formula; space group; system; theory; remark; result
Mo2SSe3; P-6m2; point defect Cl_{S}, sublattice concentration 1/6; PBE+D3(BJ); doubtful: the moment doesn't fit the electron count, so bands are partly filled on this k-mesh; "net spin magnetic moment per cell 0.841 μ_B; maximum local spin moment 0.194 μ_B"
InScAlN3; P3m1; O substituting for N (next to 3 In and 3 Sc), 16.7% O; r2SCAN meta-GGA; doubtful: the moment doesn't fit the electron count, so bands are partly filled on this k-mesh; "net spin magnetic moment per cell 0.760 μ_B; maximum local spin moment 0.213 μ_B"
NbVO4; I41md; point defect Vac_{O}× (next to 1 Nb and 2 V), 36 atoms/cell; HSE06 hybrid DFT; -; "net spin magnetic moment per cell 11.99 μ_B; maximum local spin moment 1.530 μ_B"
Ge5Si7; P3m1; point defect Al_{Ge} (site 5 of 5), doped with 5% aluminum; DFT (PBEsol); doubtful: the moment doesn't fit the electron count, so bands are partly filled on this k-mesh; "net spin magnetic moment per cell 0.555 μ_B; maximum local spin moment 0.027 μ_B"
HgAlInS2Se2; C2; point defect Ag_{Hg}, sublattice concentration 1/5; DFT (PBE); -; "net spin magnetic moment per cell 0.903 μ_B; maximum local spin moment 0.142 μ_B"
matteuccite (NaH3SO5); -; point defect N_{O} (site 5 of 5), doped with 5% nitrogen; DFT (PBEsol); -; net spin magnetic moment per cell 1 μ_B
GeBiSb3Te7; P3m1; neutral Sb vacancy (site 2 of 3), 36-atom cell; rev-vdW-DF2; doubtful; "net spin magnetic moment per cell 0.004 μ_B; maximum local spin moment 0.000 μ_B"
SnGeSiN4; Pm; Ga substituting for Sn (site 1 of 2), 1 in 4; HSE06 hybrid DFT; doubtful: the k-mesh, or the interpolation on it, may be too coarse; "net spin magnetic moment per cell 1 μ_B; maximum local spin moment 0.205 μ_B"
AlAsN2O; Cc; point defect Cd_{Al}, sublattice concentration 1/6; PBE+D3(BJ); -; "net spin magnetic moment per cell 1 μ_B; maximum local spin moment 0.337 μ_B"
α-BaSnP2O8; -; point defect Si_{P}, doped with 25% silicon; r2SCAN meta-GGA; -; "net spin magnetic moment per cell 1 μ_B; maximum local spin moment 0.543 μ_B"
GeSn3PO7; Pmm2; distant dopant pair; DFT-LDA; doubtful: the moment doesn't fit the electron count, so bands are partly filled on this k-mesh; "net spin magnetic moment per cell 0.561 μ_B; maximum local spin moment 0.211 μ_B"
B2PAs; P-4m2; point defect V_{B}×, 32 atoms/cell; r2SCAN meta-GGA; doubtful: the moment doesn't fit the electron count, so bands are partly filled on this k-mesh; "net spin magnetic moment per cell 1.666 μ_B; maximum local spin moment 0.168 μ_B"
ZrSiC2; P63mc; point defect V_{C}× (3-fold site), 32 atoms/cell; DFT (PBEsol); doubtful: the moment doesn't fit the electron count, so bands are partly filled on this k-mesh; "net spin magnetic moment per cell 0.861 μ_B; maximum local spin moment 0.043 μ_B"
SnGe5N8; R-3m; point defect Ga_{Ge} (4-fold site), doped with 20% gallium; TASK; -; "net spin magnetic moment per cell 1 μ_B; maximum local spin moment 0.090 μ_B"
WSeS; P-6m2; point defect Cl_{Se} (site 1 of 2), doped with 25% chlorine; r2SCAN meta-GGA; doubtful; "net spin magnetic moment per cell 0.120 μ_B; maximum local spin moment 0.105 μ_B"
AlGaS2Te; Imm2; point defect Bi_{Te} (next to 2 Ga), sublattice concentration 1/6; DFT (PBEsol); -; "net spin magnetic moment per cell 1 μ_B; maximum local spin moment 0.276 μ_B"
Li2TiGeO5; P4/nmm; Bi substituting for Ge, 1 in 4; DFT (PBEsol); -; "net spin magnetic moment per cell 1 μ_B; maximum local spin moment 0.159 μ_B"
LuAl3O6; Cm; point defect V_{Al}× (site 2 of 3), 30 atoms/cell; DFT (PBE); -; "net spin magnetic moment per cell 3 μ_B; maximum local spin moment 0.541 μ_B"
beta-MgCl2; -; point defect S_{Cl}, doped at 1 in 36, biaxially strained by +1% in the (0001) plane; PBEsol+D3(BJ); -; "net spin magnetic moment per cell 1 μ_B; maximum local spin moment 0.769 μ_B"
Ge7Si5; P3m1; point defect As_{Si} (site 2 of 5), sublattice concentration 1/15; RPBE; doubtful; "net spin magnetic moment per cell 0.308 μ_B; maximum local spin moment 0.022 μ_B"
ScGaN2; P3m1; point defect V_{Sc}×, 36 atoms/cell; DFT (PBE); doubtful: the moment doesn't fit the electron count, so bands are partly filled on this k-mesh; "net spin magnetic moment per cell 2.115 μ_B; maximum local spin moment 0.631 μ_B"
B2 RbI; -; point defect Te_{I}, sublattice concentration 1/16; DFT (PBE); -; "net spin magnetic moment per cell 1 μ_B; maximum local spin moment 0.305 μ_B"
Ge3Si3N8; Imm2; point defect Bi_{Ge} (4-fold site), sublattice concentration 1/6; DFT-LDA; doubtful; "net spin magnetic moment per cell 0.204 μ_B; maximum local spin moment 0.027 μ_B"
Cd4HgS5; Cm; point defect N_{S} (site 3 of 5), sublattice concentration 1/15; DFT (PBE); doubtful; "net spin magnetic moment per cell 0.318 μ_B; maximum local spin moment 0.052 μ_B"